DFT results

compound & system & theory & computed smallest direct gap [eV] \\
\hline
gallium arsenide (GaAs) & (10-10) slab, ~10 Å thick, outermost As replaced by N & HSE06@PBE & 0.606 \\